Simulation summary

r²SCAN predicts that GdAgAu in Imm2, No. 44 has a largest site-resolved magnetic moment of 7.20 μB, a μ_0M of 1.33 T, an unsigned degree of spin polarisation at E_F of 3 % and an energy advantage of parallel spin alignment over the best alternative arrangement of 9.7 meV per magnetic atom.
r²SCAN predicts that Hf2CoAl3 in R-3m, No. 166 has a largest site-resolved magnetic moment of 1.37 μB, a μ_0M of 0.00 T, an unsigned degree of spin polarisation at E_F of 0.0 % and an energy advantage of parallel spin alignment over the best alternative arrangement of -43 meV per magnetic atom.
r²SCAN+rVV10 gives MnAlSb2O6 in P-1 a largest site-resolved magnetic moment of 3.20 μB, a μ_0M of 0.00 T and an energy advantage of parallel spin alignment over the best alternative arrangement of -26.4 meV per magnetic atom.
r²SCAN+U predicts that Fe2V4O13 in P-1, No. 2 has a largest site-resolved magnetic moment of 3.86 μB, a μ_0M of 0.00 T and an energy advantage of parallel spin alignment over the best alternative arrangement of -9 meV per magnetic atom.
r²SCAN predicts that KLaTcO4 in C2/m, No. 12 has a largest site-resolved magnetic moment of 1.46 μB and a μ_0M of 0.00 T.
GGA-PBE gives LiMnCrF6 in Immm, No. 71 a largest site-resolved magnetic moment of 4.03 μB, a μ_0M of 0.70 T and an energy advantage of parallel spin alignment over the best alternative arrangement of 6.8 meV per magnetic atom. In experiments on LiMnCrF6 (phase not stated), the saturation moment per atom is 0.456 μB (4.2 K).
GGA-PBE predicts that K2Cr2S5 in Fdd2 has a largest site-resolved magnetic moment of 1.55 μB, a μ_0M of 0.00 T and an energy advantage of parallel spin alignment over the best alternative arrangement of -10 meV per magnetic atom.
r²SCAN+U gives Ca2MnO3 in C2/c a largest site-resolved magnetic moment of 4.29 μB, a μ_0M of 0.00 T and an energy advantage of parallel spin alignment over the best alternative arrangement of -13 meV per magnetic atom.